{"compound": "Si4GeC3", "space_group": "P-43m", "method": "DFT (PBEsol)", "E_mix (ref. SiC and SiGe, both F-43m) [meV/atom]": 396.9}